Simulation summary

MgPt2 (Cmcm); r2SCAN meta-GGA; reflectance (450 nm) 60 %; reflectance (550 nm) 61 %; reflectance (633 nm) 62 %; reflectance (650 nm) 62 %
orthorhombic Ba$_3$ZnIn (Cmcm, #63); r²SCAN+rVV10; reflectance (450 nm) 59 %; reflectance (550 nm) 61 %; reflectance (633 nm) 59 %; reflectance (650 nm) 61 %
tetragonal Ba$_2$RhPtGe (P4/nmm, #129); r2SCAN meta-GGA; reflectance (450 nm) 39 %; reflectance (550 nm) 33 %; reflectance (633 nm) 35 %; reflectance (650 nm) 34 %
tetragonal Cu$_4$Au$_5$In (P4/mmm, #123); r2SCAN meta-GGA; reflectance (450 nm) 54 %; reflectance (550 nm) 67 %; reflectance (633 nm) 79 %; reflectance (650 nm) 81 %
monoclinic Y$_6$BiSb$_2$Te$_3$ (C2/m, #12); r²SCAN+rVV10; reflectance (450 nm) 34 %; reflectance (550 nm) 30 %; reflectance (633 nm) 26 %; reflectance (650 nm) 25 %
Zr6Pd7Al16 (Fm-3m); r2SCAN meta-GGA; reflectance (450 nm) 52 %; reflectance (550 nm) 54 %; reflectance (633 nm) 54 %; reflectance (650 nm) 54 %
ZrGaH (Pnma); r2SCAN meta-GGA; reflectance (450 nm) 50 %; reflectance (550 nm) 51 %; reflectance (633 nm) 52 %; reflectance (650 nm) 52 %
tetragonal Sc$_4$RuCu$_3$ (P4/mmm, #123); r2SCAN meta-GGA; reflectance (450 nm) 37 %; reflectance (550 nm) 45 %; reflectance (633 nm) 45 %; reflectance (650 nm) 46 %
orthorhombic SrLaCuGe$_3$ (Fmmm, #69); r2SCAN meta-GGA; reflectance (450 nm) 46 %; reflectance (550 nm) 47 %; reflectance (633 nm) 44 %; reflectance (650 nm) 43 %
LaCuSn2 (Cmcm); r2SCAN meta-GGA; reflectance (450 nm) 50 %; reflectance (550 nm) 53 %; reflectance (633 nm) 56 %; reflectance (650 nm) 57 %
orthorhombic Sc$_3$SiC$_3$ (Cmcm, #63); r2SCAN meta-GGA; reflectance (450 nm) 36 %; reflectance (550 nm) 37 %; reflectance (633 nm) 35 %; reflectance (650 nm) 35 %
cubic Fe$_{12}$NiGe$_3$ (Pm$\bar{3}$m, #221); r2SCAN meta-GGA; reflectance (450 nm) 54 %; reflectance (550 nm) 60 %; reflectance (633 nm) 53 %; reflectance (650 nm) 53 %
monoclinic Li$_3$CuP$_3$ (C2/m, #12); r2SCAN meta-GGA; reflectance (450 nm) 27 %; reflectance (550 nm) 27 %; reflectance (633 nm) 25 %; reflectance (650 nm) 24 %
Sr2Si (P63/mmc); r2SCAN meta-GGA; reflectance (450 nm) 51 %; reflectance (550 nm) 47 %; reflectance (633 nm) 47 %; reflectance (650 nm) 47 %
monoclinic RhSnTe$_4$ (C2/m, #12); r²SCAN+rVV10; reflectance (450 nm) 56 %; reflectance (550 nm) 50 %; reflectance (633 nm) 49 %; reflectance (650 nm) 49 %
Mg3Ag4Al2 (C2/m); r2SCAN meta-GGA; reflectance (450 nm) 73 %; reflectance (550 nm) 68 %; reflectance (633 nm) 66 %; reflectance (650 nm) 66 %
G-phase Mg$_6$Ni$_{16}$Ge$_7$; r2SCAN meta-GGA; reflectance (450 nm) 44 %; reflectance (550 nm) 55 %; reflectance (633 nm) 64 %; reflectance (650 nm) 65 %
tetragonal YZr$_2$Cu (P4mm, #99); r2SCAN meta-GGA; reflectance (450 nm) 56 %; reflectance (550 nm) 54 %; reflectance (633 nm) 62 %; reflectance (650 nm) 62 %
Pd2PtAg5 (Pbam); r2SCAN meta-GGA; reflectance (450 nm) 50 %; reflectance (550 nm) 55 %; reflectance (633 nm) 60 %; reflectance (650 nm) 61 %
Ti2Ni-type Hf$_2$Rh; r2SCAN meta-GGA; reflectance (450 nm) 52 %; reflectance (550 nm) 47 %; reflectance (633 nm) 51 %; reflectance (650 nm) 52 %
tetragonal Ca$_2$Rh$_4$PdAs$_3$ (P$\bar{4}$m2, #115); r2SCAN meta-GGA; reflectance (450 nm) 48 %; reflectance (550 nm) 50 %; reflectance (633 nm) 57 %; reflectance (650 nm) 58 %
rhombohedral LaMg$_3$Ag$_4$ (R$\bar{3}$m, #166); r2SCAN meta-GGA; reflectance (450 nm) 65 %; reflectance (550 nm) 65 %; reflectance (633 nm) 66 %; reflectance (650 nm) 66 %
orthorhombic Y$_3$RuPt$_2$InSn$_2$ (Amm2, #38); r2SCAN meta-GGA; reflectance (450 nm) 49 %; reflectance (550 nm) 49 %; reflectance (633 nm) 45 %; reflectance (650 nm) 44 %
CaCu5In (R-3m); r2SCAN meta-GGA; reflectance (450 nm) 56 %; reflectance (550 nm) 65 %; reflectance (633 nm) 74 %; reflectance (650 nm) 75 %
Cu2Au8Ga (C2/m); r2SCAN meta-GGA; reflectance (450 nm) 50 %; reflectance (550 nm) 64 %; reflectance (633 nm) 75 %; reflectance (650 nm) 77 %
rhombohedral YCuGa$_2$ (R$\bar{3}$m, #166); r2SCAN meta-GGA; reflectance (450 nm) 39 %; reflectance (550 nm) 41 %; reflectance (633 nm) 46 %; reflectance (650 nm) 47 %
orthorhombic Ca$_2$YAu$_3$ (Cmmm, #65); r2SCAN meta-GGA; reflectance (450 nm) 37 %; reflectance (550 nm) 47 %; reflectance (633 nm) 72 %; reflectance (650 nm) 73 %
hexagonal PrAuSn (P6$_3$mc, #186); r2SCAN meta-GGA; reflectance (450 nm) 47 %; reflectance (550 nm) 60 %; reflectance (633 nm) 62 %; reflectance (650 nm) 62 %
LiCo5Al6 (Cmmm); r2SCAN meta-GGA; reflectance (450 nm) 34 %; reflectance (550 nm) 43 %; reflectance (633 nm) 53 %; reflectance (650 nm) 53 %
Ir3Ge4 (C2/m); r2SCAN meta-GGA; reflectance (450 nm) 45 %; reflectance (550 nm) 45 %; reflectance (633 nm) 42 %; reflectance (650 nm) 42 %
Ni9CuZn2 (P4/mmm); r2SCAN meta-GGA; reflectance (450 nm) 59 %; reflectance (550 nm) 65 %; reflectance (633 nm) 66 %; reflectance (650 nm) 67 %
tetragonal Ca$_4$AgZn (P4/mmm, #123); r2SCAN meta-GGA; reflectance (450 nm) 49 %; reflectance (550 nm) 75 %; reflectance (633 nm) 80 %; reflectance (650 nm) 80 %